{"compound": "ordered YSc0.5In0.5N2", "space_group": "#25", "system": "uniaxially strained by -2.4% along [001]", "method": "r2SCAN", "lattice constant a [Å]": 3.368, "lattice constant b [Å]": 4.830, "lattice constant c [Å]": 6.494, "density [g/cm³]": 6.186, "mean distance to the nearest neighbour [Å]": 2.311, "shortest distance from Y to its first shell of neighbours [Å]": 2.331}
{"compound": "NiRhAl2", "space_group": "#119", "method": "HSEsol", "density of states within about 0.2 eV of the Fermi level [states/eV per atom]": 0.307, "mean Fermi velocity [10⁵ m/s]": 6.877}
{"compound": "Ag2ZnSiSe4", "space_group": "#82", "method": "HSE06", "calculated band gap [eV]": 2.0}
{"compound": "Cs2CoS2F", "space_group": "P-3m1", "method": "PBEsol", "volume [Å³/atom]": 21}
{"compound": "In2Al2NP3", "space_group": "#25", "system": "uniaxially strained by +1.5% along [010]", "method": "GFN1-xTB (tight binding)", "lowest optical phonon at the zone centre (negative if imaginary) [cm⁻¹]": 56.88}
{"compound": "ZnS", "space_group": "#160", "system": "in the ZnSe lattice", "expt.": "unstrained ZnS (sphalerite, F-43m): band gap = 3.54 eV (298 K)", "method": "HSE06", "calculated band gap [eV]": 2.7}
{"compound": "LaScGa2", "space_group": "P4/mmm", "method": "optB88-vdW", "lowest optical phonon at the zone centre (negative if imaginary) [cm⁻¹]": 77.81}
{"compound": "Ba2AgAuO4", "space_group": "#12", "system": "[100], [001] shear strain component = +3.38%", "method": "TASK", "calculated smallest direct gap [eV]": 1.413}